DFT results

Formula  Space group  Case  Functional  Electron affinity χ [eV]
ordered GaP0.5Sb0.5(11-20) surface  P3m1, No. 156  4.1 Å film  PBEsol  3.84